Simulation summary

Task: estimate the r2SCAN result for Cu12Al3Si4 in I-43d.
Answer: root mean square Fermi velocity 3.84 10⁵ m/s, plasma frequency along the a axis 3.35 eV, b-axis plasma frequency 3.35 eV and ω_p,c 3.35 eV

Q: What does r2SCAN give for Cu₆Zn₆Ge in I4/mmm, no. 139?
A: The root mean square Fermi velocity is 11.06 10⁵ m/s.

Task: estimate the r2SCAN+rVV10 result for Y6Bi5Te7 in Pmm2.
Answer: root mean square Fermi velocity 6.80 10⁵ m/s, lowest intraband plasma frequency over all polarization directions 1.29 eV, product of bulk resistivity and mean free path along the most favourable axis 21.7 10⁻¹⁶ Ω m², ρλ figure of merit along the least favorable axis 134.3 10⁻¹⁶ Ω m², largest principal plasma frequency 4.43 eV and difference between the maximum and minimum plasma frequencies 3.15 eV

Task: estimate the r2SCAN result for KBa₃Bi₂In₂O₁₂ in R3̄m, no. 166.
Answer: root mean square Fermi velocity 2.42 10⁵ m/s, plasma frequency along the a axis 1.39 eV, b-axis plasma frequency 1.39 eV and ω_p,c 0.70 eV

Task: estimate the r2SCAN result for NaCaN₄ in I4₁/amd, no. 141.
Answer: root mean square Fermi velocity 2.73 10⁵ m/s

Task: estimate the r2SCAN result for BC in Fm-3m.
Answer: root mean square Fermi velocity 14.10 10⁵ m/s, plasma frequency along the a axis 13.56 eV, b-axis plasma frequency 13.56 eV and ω_p,c 13.56 eV

Task: estimate the r2SCAN result for hexagonal Ni₂Si.
Answer: root mean square Fermi velocity 4.65 10⁵ m/s, plasma frequency along the a axis 5.87 eV, b-axis plasma frequency 5.87 eV and ω_p,c 4.58 eV

Task: estimate the r2SCAN result for Pb₂SnAs₂ in R3̄m, no. 166.
Answer: root mean square Fermi velocity 8.28 10⁵ m/s, plasma frequency along the a axis 3.48 eV, b-axis plasma frequency 3.48 eV and ω_p,c 4.52 eV

Task: estimate the r2SCAN result for SrNi₂P₂ in I4/mmm, no. 139.
Answer: root mean square Fermi velocity 5.11 10⁵ m/s, plasma frequency along the a axis 5.58 eV, b-axis plasma frequency 5.58 eV, ω_p,c 3.05 eV and ω_p,mid/ω_p,min 1.8

Task: estimate the r2SCAN result for Ta₃BC₂ in Cmcm, no. 63.
Answer: root mean square Fermi velocity 6.51 10⁵ m/s, plasma frequency along the a axis 5.56 eV, b-axis plasma frequency 1.76 eV and ω_p,c 5.10 eV

Task: estimate the r2SCAN result for Sc3TiTa in Pnma.
Answer: root mean square Fermi velocity 1.80 10⁵ m/s, plasma frequency along the a axis 1.90 eV, b-axis plasma frequency 1.42 eV and ω_p,c 0.93 eV

Q: What does r2SCAN give for BaZnSi₅ in Pnma, no. 62?
A: The root mean square Fermi velocity is 3.72 10⁵ m/s, the plasma frequency along the a axis is 0.52 eV, the b-axis plasma frequency is 2.28 eV and the ω_p,c is 0.86 eV.

Q: What does r2SCAN give for B19 MoIr in Pmma, no. 51?
A: The root mean square Fermi velocity is 6.43 10⁵ m/s, the plasma frequency along the a axis is 6.85 eV, the b-axis plasma frequency is 7.30 eV and the ω_p,c is 6.55 eV.

Q: What does r2SCAN give for AgCd3 in P-6m2?
A: The root mean square Fermi velocity is 13.71 10⁵ m/s, the plasma frequency along the a axis is 7.77 eV, the b-axis plasma frequency is 7.77 eV and the ω_p,c is 7.72 eV.

Task: estimate the r2SCAN result for Ir₂Ga₃ in P4̄c2, no. 116.
Answer: root mean square Fermi velocity 3.43 10⁵ m/s

Task: estimate the r2SCAN result for Cu₃Ge in P6₃/mmc, no. 194.
Answer: root mean square Fermi velocity 9.26 10⁵ m/s, plasma frequency along the a axis 6.58 eV, b-axis plasma frequency 6.58 eV and ω_p,c 7.21 eV